Calculated properties

When Ni₅Si(101̄0) surface in P6̄2m (7.3 Å thick film) is calculated with HSE06, the mean density of states in a window of roughly ±0.2 eV centred on EF is 0.584 states/eV per atom.
We ran rMS-RPBEl on CoPdNi₂ in I4̄m2 and found that its net magnetization is 0.91 μ_B/atom.
We ran PET-OMat-S (machine-learned potential) on a substitutional indium impurity at the titanium site in TiSe₂ in C2/m (on 1 of 12 sublattice sites) (remark: doubtful: it includes the strain energy of another functional's geometry) and found that its substitution energy E_sub is 2.92 eV.
When a neutral aluminum-on-yttrium antisite defect (6-fold site) in Y₃Al₂ in P4/mbm (periodic cell with 30 atoms) is calculated with r2SCAN, the mean density of states in a window of roughly ±0.4 eV centred on EF is 0.999 states/eV per atom.
When a neutral vacant antimony site (site 1 of 3) in In₂GaAl₃Sb₆ in P4̄m2 (relative to the pure elements, supercell of 24 atoms) is calculated with r2SCAN, the defect formation enthalpy ΔHf is 2.96 eV.
We ran r2SCAN on a neutral Sc vacancy (13-fold site) in YSc2Zn in P4mm (32-atom cell, from the pure elements) and found that its defect formation enthalpy ΔHf is 2.05 eV.
We ran HISS on CdHgSeTe(1 1 0) surface in Pmc2₁ (7.7 Å thick film) (remark: doubtful: it includes the strain energy of another functional's geometry) and found that its E_surf is 0.20 J/m^2.
We ran PBEsol on Cu₂HgGeSe₂Te₂(1 1 0) surface in Fmm2 (11.9 Å thick film) and found that its work function φ is 4.69 eV.
We ran r2SCAN on a substitutional arsenic impurity at the selenium site (9-fold site) in BaTiSe₃ in P3m1 (with 16.7% arsenic) and found that its calculated HOMO-LUMO gap is 0.000 eV.
We ran HISS on Co₄Pt₃Ni(0 1 0) surface in Immm (9.3 Å thick film) (remark: doubtful: the cells may be in different spin or electronic states, so their differences needn't come from the stated change) and found that its work function φ is 4.69 eV.
We ran LDA on a neutral O interstitial in Cs4FeO3 in P-1 (32-atom cell) and found that its cell spin magnetic moment is 16.04 Bohr magnetons and its maximum local spin moment is 3.837 Bohr magnetons.
When a substitutional boron impurity at the carbon site in AcCN₂F in P2₁/m (on 1 of 6 sublattice sites) is calculated with SCAN+rVV10, the calculated widest band gap in the vicinity of the Fermi level is 3.327 eV and the calculated HOMO-LUMO gap is 0.470 eV.
When CaCuZnAl in R3m is calculated with PBEsol, the mean density of states in a window of roughly ±0.4 eV centred on EF is 0.424 states/eV per atom.
When Ti₆ZnAs₂ in P6̄2m is calculated with PBEsol, the incompressibility is 143 GPa.
When Rh₂AgSn₄ in R3̄m is calculated with r2SCAN+D3(BJ), the average volume per atom is 20.8 Å³/atom.
We ran HSE06 on a substitutional tin impurity at the aluminum site (site 1 of 2) in Zn₃Al₂Se₆ in R3 (on 1 of 8 sublattice sites) and found that its calculated HOMO-LUMO gap is 0.677 eV, its cell spin magnetic moment is 1 Bohr magnetons and its maximum local spin moment is 0.174 Bohr magnetons.
When Sc substituting for Pd in pyrite-type PdN2 in Pa-3 (1 in 8) is calculated with PBEsol (remark: doubtful), the substitution energy E_sub is -3.32 eV.
We ran HSEsol on V₂Se₃(0 0 1) surface in P1̄ (7.8 Å thick film) (remark: not the ground state) and found that its calculated electronic band gap is 0.81 eV.
When a two-dimensional (2D) nanosheet of SnSSe in C2/c (2L) is calculated with r2SCAN+rVV10, the hole effective mass (harmonic mean over directions) is 0.517 m_0.
When CoRhF₆(112̄0) surface in R3̄ (5.0 Å thick film) is calculated with PBEsol+SOC, the work function φ is 7.49 eV.
When Rb₂KNb₃O₉ in P3m1 is calculated with HSE06, the elastic stiffness constant C11 is 201.3 GPa, the elastic stiffness constant C12 is 64.71 GPa, the elastic stiffness constant C13 is 32.07 GPa, the elastic stiffness constant C33 is 201.7 GPa and the elastic stiffness constant C44 is 21.11 GPa.
When Zn substituting for Ag (next to 5 Ag and 7 Au) in Au7Ag5 in C2/m (1 in 15) is calculated with LDA (remark: doubtful: it includes the strain energy of another functional's geometry), the substitution energy E_sub is -0.39 eV.
We ran rev-vdW-DF2 on Si substituting for Ge in La10Ge3As3 in P-62m (1 in 6) (remark: doubtful: it includes the strain energy of another functional's geometry) and found that its substitution energy E_sub is 0.37 eV.
When Fe₃Pt₂Ni₇ in P4/mmm is calculated with r2SCAN, the lattice parameter along the a axis is 3.624 Å and the c is 10.79 Å.